First-principles data

a-Ga-Zn-O (cation ratio Ga:Zn = 5:1), O atom (bonded to 3 Ga; 3.12 Å from the defect) at an O vacancy holding one H (charge -1; as H on metal; the missing O was bonded to 2 Ga and 1 Zn; nearest metals Ga at 1.4 Å, Ga at 1.8 Å, Zn at 2.8 Å, Ga at 3.2 Å and Ga at 3.3 Å)
functional: DFT-r2SCAN
remark: such values missed their lab check; a learned potential made the glass; metals trap two of the electrons
oxygen-17 quadrupolar coupling C_Q: 6.40 MHz
electric field gradient asymmetry parameter: 0.46